Computed values

Calculations on CH<sub>3</sub>OH* → CH<sub>3</sub>O* + H* on Ir(211) with 1.6 hfac ligands per nm² preadsorbed (1.82 nm² cell, hfac: hexafluoroacetylacetonate) with RPBE//rev-vdW-DF2 yield a transition-state energy relative to the adsorbed reactant of 0.82 eV and a reverse activation energy relative to the separately adsorbed products of 1.21 eV.
Calculations on the Mo–(CH<sub>3</sub>)<sub>3</sub>CN bond scission step Mo((CH<sub>3</sub>)<sub>3</sub>CN)2(N(CH<sub>3</sub>)<sub>2</sub>)2* → Mo((CH<sub>3</sub>)<sub>3</sub>CN)(N(CH<sub>3</sub>)<sub>2</sub>)2* + (CH<sub>3</sub>)<sub>3</sub>CN* on an Mo(110) surface carrying 11.4 Si atoms nm⁻² (A = 1.75 nm²) with optB88-vdW//rev-vdW-DF2 (remark: the same calculation in rev-vdW-DF2 missed its lab check on clean surfaces' barriers; the surface itself rearranges) yield a transition-state energy relative to the adsorbed reactant of 0.89 eV, an E<sub>TS</sub> relative to the gas-phase reactant of -1.74 eV and a ΔE<sub>TS</sub> relative to the clean surface (gas-phase reference for both) of 2.50 eV.
With RPBE//rev-vdW-DF2, we obtain for the reaction Ti(CH3CH(CH3)O)4* → Ti(CH3CH(CH3)O)3(CH3C(CH3)O)* + H* on Si-terminated C54-TiSi2(111) precovered with 13.2 H per nm² (A = 1.82 nm²) (remark: the surface itself rearranges; the layer has a lower arrangement that the search missed; the layer rearranges into a higher form than its reference, and a lower one may exist; the search may have missed a lower arrangement of the layer; may include a further rebuilding of the surface; the reactant is unbound in this method, so this means little) a transition-state energy relative to the adsorbed reactant of 1.98 eV.
Calculations on the reaction Ru(dmpd)2* → Ru(dmpd)* + dmpd* on Ru(10-15) precovered with 5.9 NH per nm² (1.69 nm² cell, dmpd: 2,4-dimethylpentadienyl) with r²SCAN+rVV10//rev-vdW-DF2 (remark: the same calculation in rev-vdW-DF2 missed its lab check on clean surfaces' barriers; the layer rearranges into a higher form than its reference, and a lower one may exist; the search may have missed a lower arrangement of the layer; DFT didn't follow the whole path) yield a transition-state energy relative to the adsorbed reactant of 0.21 eV and an E<sub>TS</sub> relative to the gas-phase reactant of -1.99 eV.
Calculations on the reaction Cu(cod)* → Cu* + cod* on Al/Cu-terminated θ-CuAl2(101) (cod: 1,5-cyclooctadiene) with r²SCAN+rVV10//rev-vdW-DF2 (remark: the same calculation in rev-vdW-DF2 missed its lab check; the saddle has no imaginary mode on a rigid slab; an earlier saddle may be higher) yield a transition-state energy relative to the adsorbed reactant of 0.15 eV.
With rev-vdW-DF2, we obtain for the reaction AlH2(Cp)* → AlH2* + (Cp)* on Al/Cu-terminated η2-CuAl(001) (axes b < c < a) (remark: this method missed its lab check; the saddle has no imaginary mode on a rigid slab) a transition-state energy relative to the adsorbed reactant of 0.50 eV and an E<sub>TS</sub> relative to the gas-phase reactant of -1.65 eV.
With optB88-vdW//rev-vdW-DF2, we obtain for the elementary step cyclo[CH(SiH<sub>3</sub>)CHCHCHCH]* → C5H5* + SiH<sub>3</sub>* on Si-terminated ZrSi<sub>2</sub>(021) (axes c < a < b) (remark: the same calculation in rev-vdW-DF2 missed its lab check) a transition-state energy relative to the adsorbed reactant of 0.95 eV and an E<sub>TS</sub> relative to the gas-phase reactant of -0.39 eV.
Calculations on the reaction Co(Me-amd)2* → Co(CH3NC(CH3)NCH2)(Me-amd)* + H* on Co/Si-terminated CoSi(100) precovered with 2.6 N(CH3)2 per nm² (1.56 nm² cell, Me-amd: N,N'-dimethylacetamidinate) with RPBE//rev-vdW-DF2 (remark: the reactant is unbound in this method, so this means little) yield a transition-state energy relative to the adsorbed reactant of 1.68 eV.
Calculations on the reaction SiH2I2* → SiH2I* + I* on Si-terminated CoSi2(111) precovered with 3.6 CO per nm² (1.12 nm² cell) with optB88-vdW//rev-vdW-DF2 (remark: the same calculation in rev-vdW-DF2 missed its lab check on clean surfaces' barriers) yield a transition-state energy relative to the adsorbed reactant of 0.49 eV, a reverse activation energy relative to the separately adsorbed products of 1.00 eV and a ΔE<sub>TS</sub> relative to the clean surface (gas-phase reference for both) of -0.08 eV.
Calculations on the reaction Al(Me-amd)(C2H5)2* → Al(C2H5)2* + Me-amd* on Al/Ru-terminated RuAl(110) (Me-amd: N,N'-dimethylacetamidinate) with r²SCAN+rVV10//rev-vdW-DF2 (remark: the same calculation in rev-vdW-DF2 missed its lab check; the slab's lower magnetic state isn't used) yield a transition-state energy relative to the adsorbed reactant of 0.37 eV and an E<sub>TS</sub> relative to the gas-phase reactant of -2.43 eV.
Calculations on the reaction SiH3N(CH3)2* → N(CH3)2* + SiH3* on Ni/Si-terminated NiSi(111) precovered with 1.9 (EtCp) per nm² (A = 1.54 nm²) with r²SCAN+rVV10//rev-vdW-DF2 (remark: the same calculation in rev-vdW-DF2 missed its lab check on clean surfaces' barriers) yield a transition-state energy relative to the adsorbed reactant of 0.29 eV.
Calculations on the reaction Ni(CH2CHCH2)(Cp)* → Ni(CH2CHCH)(Cp)* + H* on Ni-terminated δ-Ni2Si(100) (axes b < a < c) precovered with 4.8 I per nm² (A = 1.05 nm²) with RPBE//rev-vdW-DF2 (remark: the barrier may be too high, as the path starts above the reactants' lowest state; the layer rearranges into a higher form than its reference, and a lower one may exist; the reactant is unbound in this method, so this means little) yield a transition-state energy relative to the adsorbed reactant of 1.98 eV.
Calculations on the reaction NiCp(NO)* → Ni(cyclo[CCHCHCHCH])(NO)* + H* on Al/Ni-terminated NiAl(110) precovered with 3.0 (Cp) per nm² (A = 1.64 nm²) with RPBE//rev-vdW-DF2 (remark: the reactant is unbound in this method, so this means little) yield a transition-state energy relative to the adsorbed reactant of 2.04 eV.
Calculations on the reaction Al(N(CH3)2)(CH3O)* → Al(CH3O)* + N(CH3)2* on Al-terminated D023-ZrAl3(110) with r²SCAN+rVV10//rev-vdW-DF2 (remark: the same calculation in rev-vdW-DF2 missed its lab check) yield a transition-state energy relative to the adsorbed reactant of 1.00 eV.
With rev-vdW-DF2, we obtain for the reaction HCOOH* → CHOH* + O* on Rh(111) precovered with 9.9 F per nm² (1.01 nm² cell) (remark: this method missed its lab check on clean surfaces' barriers; the barrier may be too high, as the path starts above the reactants' lowest state; only an estimate, as no saddle converged) a transition-state energy relative to the adsorbed reactant of 2.65 eV, a reverse activation energy relative to the separately adsorbed products of 1.73 eV and an E<sub>TS</sub> relative to the gas-phase reactant of 1.21 eV.
Calculations on the process Hf(NH)I4(a) → Hf(HI)NI3(a) at the Hf/N-terminated HfN(100) surface with optB88-vdW//rev-vdW-DF2 (remark: the same calculation in rev-vdW-DF2 missed its lab check; the path's real top is probably higher; only an estimate, as no saddle converged) yield a transition-state energy relative to the adsorbed reactant of 2.06 eV.